DFT results

Formula  System  Method  Remark  Activation energy with respect to the adsorbed reactant [eV]  Overall reaction barrier, maximum energy rise from any state to a subsequent state [eV]
hydroxylated (101) surface of α-cristobalite SiO2, 4.9 OH nm⁻², all single silanols  reaction O-Zr(MeCp)2(OMe)* + O3 → O-Zr(MeCp)(OMe)(MeCpO3)* (oxidant's insertion; following O-H* + Zr(MeCp)2Me(OMe) → O-Zr(MeCp)2(OMe)* + CH4; the grafted Zr is bonded to one O of the surface), 1.63 nm² cell  HSE06-D3(BJ)//r2SCAN+rVV10 with a ωB97M-V cluster correction  not checked against measurements; one determinant describes ozone poorly  -0.08  0.00